Calculations on NiRhO2 in Pmmm with r²SCAN+U yield a spectral position of the reflectivity minimum of 410 nm and a reflectance at the dip of 38 %.
Calculations on Ba12RhPd5 in C2/m with r²SCAN+rVV10 yield a bulk resistivity times mean free path along the axis where the product is largest of 93.6 ×10⁻¹⁶ Ω m².
Calculations on lanthanum ditelluride in Pma2, orthorhombic with r²SCAN+rVV10 yield a NN Te–Te separation of 3.05 Å and a La–Te nearest-neighbor distance of 3.27 Å.
With r²SCAN + spin-orbit coupling, we obtain for YRhO3 in C2/c, monoclinic a spin-orbit-induced spin splitting in the valence band of 0.00 meV, a VB spin-splitting coefficient α of 0.00 eV Å, a CB spin splitting of 0.00 meV and a conduction-band spin-splitting coefficient α of 0.00 eV Å.
Calculations on CsCuCl3 in P6122 with r²SCAN+rVV10 yield a DOS effective mass m_d* of the conduction band of 8.2 m_e, an effective density of states in the conduction band at 300 K of 5.9e+20 per cm³, an energy offset of the next same-spin conduction band of 0.00 eV, a hole eff. mass of 12 m_e, a m_h* (DOS) of 6.4 m_e and a 300 K effective density of valence-band states N_V of 4e+20 per cm³.
Calculations on guanine in P21/c, monoclinic with r²SCAN+rVV10 yield a formation enthalpy of -0.18 eV atom⁻¹.
Calculations on Ba2PdUO6 in C2/m, monoclinic with r²SCAN shifted to the HSE06 gap yield a long-wavelength limit of the optical refractive index n_∞ of 2.20, an ion-clamped dielectric constant of 4.85, a refractive index at a wavelength of 589 nm of 2.31, a birefringence in the long-wavelength limit of 0.180, a birefringence (λ = 589 nm) of 0.243 and a V_d of 13.
Calculations on Sr3ScTa2O9 in P-3m1, trigonal with r²SCAN yield an elastic constant C11 of 298 GPa, an elastic constant C12 of 107 GPa, an elastic constant C13 of 126 GPa, an elastic constant C33 of 282 GPa, an elastic constant C44 of 112 GPa and an elastic constant C14 of -24.9 GPa.
Calculations on Ti3BBi in P63/mmc, hexagonal with r²SCAN yield a real permittivity ε′ at 633 nm of 0.55 and an absorptive part ε_2 of the complex permittivity for 633 nm light of 15.
With r²SCAN+U, we obtain for CrMoSiO6 in P42nm, tetragonal a magnitude of the Mo quadrupole coupling constant of 6.15 MHz, a max. NQR freq. (Mo) of 1.79 MHz, an electric field gradient V_zz at Si of 0.70 ×10²¹ V/m² and a Si-site field-gradient asymmetry parameter of 0.32.
Calculations on NiMnI4 in R-3m with r²SCAN+U+rVV10 yield a 300 K effective density of valence-band states N_V of 8.6e+19 per cm³, a VB1–VB2 splitting in the spin channel of the VBM of 0.00 eV and a magnitude of the VBM offset between spin channels of 0.31 eV.
Calculations on C6N3S2F4 in C2/c, monoclinic with r²SCAN+rVV10 yield a theoretical E_g (direct) of 1.23 eV.
Calculations on perovskite rubidium manganese fluoride in Pm-3m, cubic with r²SCAN+U yield a bulk modulus B_0 of 69 GPa. In experiments on RbMnF3 (Pm-3m), the bulk modulus is 67.23 GPa (cubic perovskite, 295 K, adiabatic, from single-crystal elastic constants, ultrasonic pulse).
With r²SCAN, we obtain for K2Cu2MgSe4 in C2/m a bulk resistivity times mean free path along the axis where the product is largest of 99.2 ×10⁻¹⁶ Ω m².
With r²SCAN, we obtain for MgIrGa4 in Pmma an intraband plasma frequency of 4.05 eV, a Fermi velocity v_F (rms) of 7.86 ×10⁵ m/s, a λ × ρ_0 of 24.7 ×10⁻¹⁶ Ω m², a smallest intraband plasma frequency of 3.44 eV, a highest plasma frequency ω_p in any direction of 4.85 eV and a ρ_0λ along the best axis of 17.0 ×10⁻¹⁶ Ω m².
With r²SCAN, we obtain for NbSnSb in Fddd, orthorhombic a Nb 4d orbital occupancy per atom of 4.5, a barycentre of the filled part of the Nb 4d band referenced to the Fermi energy of -2.57 eV, a Sn 5s orbital occupancy per atom of 1.4, a barycentre of the filled part of the Sn 5s band referenced to the Fermi energy of -7.57 eV, a Sn 5p orbital occupancy per atom of 2.5 and a barycentre of the filled part of the Sn 5p band referenced to the Fermi energy of -3.25 eV.
Calculations on Sr3BiP in Pm-3m, cubic with r²SCAN+rVV10 yield a volume per atom of 37.6 Å3/atom.
With HSE, we obtain for hydroxylborite (Mg3(BO3)(OH)3) a theoretical E_g (direct) of 5.30 eV and a theoretical E_g (with SOC) of 5.30 eV.
With r²SCAN, we obtain for LaYPdGa in Amm2, orthorhombic a Pd–Ga nearest-neighbor distance of 2.66 Å, a La–Pd nearest-neighbor distance of 2.84 Å and an Y–Ga nearest-neighbor distance of 3.00 Å.
With r²SCAN+rVV10 shifted to the HSE06 gap, we obtain for RbNaZrS3 in C2/c a long-wavelength limit of the optical refractive index n_∞ of 2.15, an ion-clamped dielectric constant of 4.63, a refractive index at a wavelength of 589 nm of 2.29, a birefringence in the long-wavelength limit of 0.147, a birefringence (λ = 589 nm) of 0.208 and a V_d of 9.6.
With r²SCAN, we obtain for Cr5Ir in Cmmm, orthorhombic a mean ε2 over 800–2500 nm (interband only, no Drude term) of 32.
With r²SCAN, we obtain for Sc3InO in Pm-3m, cubic an imaginary part of the dielectric constant due to interband transitions at 3 eV of 10 and an imaginary part of the dielectric constant due to interband transitions at 5 eV of 7.0.
Calculations on LiSrVF6 in P312, trigonal with r²SCAN+U yield a magnetic moment per atom of 0.22 μ_B/atom.
With r²SCAN, we obtain for ZrRhIn2 in Cmcm, orthorhombic a bulk resistivity times mean free path along the axis where the product is largest of 50.5 ×10⁻¹⁶ Ω m².
With r²SCAN, we obtain for ScMnFeGe2 in I-4m2, tetragonal (remark: metallic, and in good metals electrons carry most of the heat) a bulk modulus divided by modulus of rigidity of 1.81, a longitudinal sound velocity of 5.13 km s⁻¹, a shear sound velocity of 2.89 km s⁻¹, an average speed of sound of 3.22 km s⁻¹, a Debye temperature of 382 K and a minimum lattice thermal conductivity κ_min of 0.97 W/m·K.
With r²SCAN+U, we obtain for CoAlO3 in R-3 a Co 3d orbital occupancy per atom of 7.2, an occupied Co 3d band centre relative to the VBM of -1.78 eV, an Al 3p orbital occupancy per atom of 0.6, an occupied Al 3p band centre relative to the VBM of -4.32 eV, an O 2p orbital occupancy per atom of 5.1 and an occupied O 2p band centre relative to the VBM of -3.18 eV.
Calculations on Pd8Ga2Sn in Immm, orthorhombic with r²SCAN yield a mean net atomic charge of Pd from Bader analysis of -0.27 e, a mean net atomic charge of Ga from Bader analysis of 0.65 e and a mean net atomic charge of Sn from Bader analysis of 0.88 e.
With r²SCAN+rVV10, we obtain for GaAlSe3 in Cc an energy offset between the first and second valence bands of 0.13 eV.
Calculations on Cs3Rb3AlF8 in R-3m, rhombohedral with r²SCAN yield an Al 3p contribution to N(E_F) in states per eV per Al atom of 0.005 and a F 2p contribution to N(E_F) in states per eV per F atom of 0.003.
Calculations on V3MoRh4 in Pmma, orthorhombic with r²SCAN yield a V 3d contribution to N(E_F) in states per eV per V atom of 1.30, a Mo 4d contribution to N(E_F) in states per eV per Mo atom of 0.86 and a Rh 4d contribution to N(E_F) in states per eV per Rh atom of 0.44.
Calculations on Ag2OsCl4F2 in C2/m, monoclinic with r²SCAN+rVV10 yield a m*_e (∥ layers) of 9.5 m_e, a DOS effective mass m_d* of the conduction band of 6.6 m_e, an effective density of states in the conduction band at 300 K of 4.2e+20 per cm³, an energy offset of the next same-spin conduction band of 0.00 eV, a hole eff. mass of 2.6 m_e and a hole effective mass parallel to the layers of 1.8 m_e.
Calculations on CaScMg6 in P-6m2 with r²SCAN yield a bulk modulus B_0 of 38 GPa.